formula; symmetry; case; method; remark; result
Mg3CdTe4; P-43m; Ge on Cd's site, an ordered alloy; r2SCAN+rVV10 with HSE06 band edges; such peaks were too low in GaN; emission peak energy for radiative electron capture in charge state +1 1.38 eV
Si2CN4; Aea2; Pt on Si's site; r2SCAN with HSE06 band edges; such peaks were too low in GaN; emission peak energy for radiative electron capture in charge state 0 2.77 eV
cubic CdS; F-43m, #216; rhodium at the cadmium position (RhCd); r2SCAN with HSE06 band edges; such peaks were too low in GaN; emission peak energy for radiative electron capture in charge state +1 1.04 eV
ZnInGaO4; R3m, #160; cobalt interstitial (Co_i); r2SCAN with HSE06 band edges; "a lower state may be missing; such peaks were too low in GaN"; emission peak energy for radiative hole capture in charge state +1 1.76 eV